Calculated properties

Task: estimate the PBEsol result for cubic Ba2AlNbO6 (Fm-3m).
Answer: bulk modulus 174 GPa

Task: estimate the PBEsol result for tetragonal CaPtSiN (P4/nmm).
Answer: bulk modulus 134 GPa

Task: estimate the PBEsol result for BaZrWO6 (P312).
Answer: bulk modulus 91 GPa

Task: estimate the PET-MAD-S 1.6 (machine-learned potential) result for rhombohedral MgHg2Zn2S5 (R3m).
Answer: bulk modulus 62 GPa

Q: What does SevenNet-0 (machine-learned potential) give for tetragonal Sr2BiCl2 (I4/mmm)?
A: The bulk modulus is 32 GPa.

Q: What does PBEsol give for PtPbSe (Pca21)?
A: The bulk modulus is 108 GPa.

Task: estimate the SevenNet-l3i5 (machine-learned potential) result for K2H2SSe (Pm).
Answer: bulk modulus 14 GPa

Task: estimate the PET-OMat-S (machine-learned potential) result for tetragonal Y4FeRuNi2 (I4/mmm).
Answer: bulk modulus 72 GPa

Q: What does B3LYP give for monoclinic Zn3SiGe2P6 (C2)?
A: The bulk modulus is 76 GPa.

Q: What does SOGGA give for RbVOBr2Cl2 (C2)?
A: The bulk modulus is 7 GPa.

Task: estimate the PET-OMat-S (machine-learned potential) result for Hf3Ru2Ni (P4/mmm).
Answer: bulk modulus 176 GPa

Task: estimate the PBEsol result for orthorhombic ordered MoSb0.5P0.5 (Pmn2_1).
Answer: bulk modulus 181 GPa

Task: estimate the PET-OMat-S (machine-learned potential) result for trigonal LiTlZrF6 (P312).
Answer: bulk modulus 25 GPa

Q: What does PBEsol give for tetragonal Sc2RuCo (P4/mmm)?
A: The bulk modulus is 143 GPa.

Task: estimate the PET-MAD-S 1.6 (machine-learned potential) result for tetragonal Ti3TaIn2 (P4/mmm).
Answer: bulk modulus 99 GPa

Task: estimate the r²SCAN result for triclinic P2Te2SeS (P-1).
Answer: bulk modulus 10 GPa

Task: estimate the PBEsol result for orthorhombic TiRhPtAu (Pmmm).
Answer: bulk modulus 238 GPa

Q: What does r²SCAN give for orthorhombic MoZn5 (Cmmm)?
A: The bulk modulus is 129 GPa.

Task: estimate the PET-OMat-S (machine-learned potential) result for orthorhombic HfZrC (Pmn2_1).
Answer: bulk modulus 164 GPa

Task: estimate the SOGGA result for tetragonal ordered W0.5Mo0.5Rh (P4/mmm).
Answer: bulk modulus 318 GPa

Task: estimate the PBEsol result for tetragonal Zr4AgCu (I422).
Answer: bulk modulus 118 GPa

Q: What does PBEsol give for rhombohedral NaLa2NbO6 (R3)?
A: The bulk modulus is 69 GPa.

Task: estimate the PET-OMAD-S (machine-learned potential) result for monoclinic ordered SnSe0.6Te0.4 (C2/m).
Answer: bulk modulus 48 GPa

Task: estimate the PET-OMat-S (machine-learned potential) result for hexagonal NaCuS (P-6m2).
Answer: bulk modulus 52 GPa

Q: What does PBEsol give for Pt2Cu3Al3 (P-62m)?
A: The bulk modulus is 163 GPa.

Q: What does PET-OMat-S (machine-learned potential) give for tetragonal Sc4Bi3SbSe4 (I4mm)?
A: The bulk modulus is 50 GPa.

Task: estimate the PBEsol result for triclinic RbLi2BiBr5Cl (P1).
Answer: bulk modulus 13 GPa

Q: What does PET-OMAD-S (machine-learned potential) give for monoclinic W2V2Si3Ge (Pm)?
A: The bulk modulus is 192 GPa.

Task: estimate the PET-OMAD-S (machine-learned potential) result for ZrSnTe (P4/nmm).
Answer: bulk modulus 88 GPa

Task: estimate the SevenNet-0 (machine-learned potential) result for tetragonal SrBaSi (P4_2/mmc).
Answer: bulk modulus 24 GPa

Q: What does PBEsol give for Li2PtSb (F-43m)?
A: The bulk modulus is 90 GPa.

Task: estimate the rVV10 result for monoclinic I3BrCl4 (Pm).
Answer: bulk modulus 12 GPa